Calculated properties

* cubic TiV₂Ru (space group F-43m), at 3 GPa: HSE06 density of states within about 0.2 eV of the Fermi energy 0.935 states/eV per atom, Fermi velocity averaged over the Fermi surface 4.505 10⁵ m/s
* orthorhombic V₅Cu (space group Cmmm): r²SCAN+rVV10 density of states within about 0.2 eV of the Fermi energy 1.116 states/eV per atom
* monoclinic Rh₂CoNi (space group C2/m): r²SCAN E_f 0.0 eV atom⁻¹
* Rb2LaBiTe4 (space group P2/m), on the lattice of Cs2LaBiTe4: PBEsol ε(0) 23
* tetragonal Ba₂AuCu (space group P4/mmm): HSE06 (remark: doubtful: it includes the strain energy of another functional's geometry) E_f -0.3 eV atom⁻¹
* chalcopyrite AgAlSe₂: PBEsol E_f -0.6 eV atom⁻¹
* rhombohedral Sc₄InAl₂N₇ (space group R3m): r²SCAN softest optical mode frequency at q = 0 (negative if unstable) 86.04 cm-1, mean phonon thermal conductivity κ_ph at a temperature of 300 K 10.42 W/m·K, κ_ph(300 K) perpendicular to the c axis 11.20 W/m·K, κ_L along the c axis at 300 K 8.866 W/m·K, average κ_L at 300 K (isotopically pure) 10.43 W/m·K
* trigonal TaPt₂S₃Se₃ (space group P3m1), -2.4% uniaxial strain along [1-100]: r²SCAN+D3(BJ) softest optical mode frequency at q = 0 (negative if unstable) 20.17 cm-1
* cubic CsCdCl₃ (space group Pm-3m), +3% biaxial strain in the (001) plane: SevenNet-0+D3(BJ) (machine-learned potential) (remark: without LO-TO splitting) top zone-centre optical mode 233 cm-1
* tetragonal Pd₄Zn₂AgSn (space group P4/mmm): HSE06 density of states within about 0.2 eV of the Fermi energy 0.313 states/eV per atom
* rhombohedral CdIn₄As₄S (space group R3m), on the lattice of CdIn4Sb4S: r²SCAN+D4 theoretical energy gap 0.0 eV
* trigonal Cd₃Zn₃S₂Se₄ (space group P3m1), +0.8% uniaxial strain along [1-100]: r²SCAN+D3(BJ)-ATM atomic volume 24 Å3/atom